Calculated properties

formula  space group  theory  calculated bandgap energy [eV]
Suzuki-type Li6MgBr8  Fm-3m  HSE06  5.96
Pa2Se2S  R-3m  HSE06  0.00
Ag2 Ce1 Cs2 Te4  No. 12  r2SCAN+rVV10  0.23
Na<sub>3</sub>Ce<sub>3</sub>CrO<sub>8</sub>  R-3m  HSE06  0.00
RbBiCuCl6  C2  HSE06  2.46
KCrV<sub>2</sub>O<sub>7</sub>  P2/c  r2SCAN+U  1.86
Rb3Co2F9  C2  HSE06  4.07
Ca<sub>2</sub>MgGa<sub>2</sub>  C2/m  r2SCAN  0.00
Cs2LiAlCl6  P-3m1  HSE06  6.24
MnGe<sub>2</sub>  I4/mcm  r2SCAN  0.00
Ag<sub>2</sub>MnGeS<sub>4</sub>  I-4  HSE06  2.32
K2CuPu3O12  C2/m  HSE06  2.29